DFT results

WC run on Al2NiY [P4/mmm] (remark: doubtful: it includes the strain energy of another functional's geometry) finished: mixing enthalpy with respect to Pm-3m YAl and Pm-3m NiAl = 235.4 meV per atom
PET-OMAD-S (machine-learned potential) run on YNi3Al4 [Im-3m] (remark: doubtful: the cell and its end members may not have kept one structure) finished: mixing enthalpy with respect to Pm-3m YAl and Pm-3m NiAl = 527.8 meV per atom